DFT results

Crystal & Space group & Method & Theoretical bandgap energy [eV] \\
\hline
monoclinic AsSe$_{4}$Ti & P2/m, no. 10 & LDA & 0.00 \\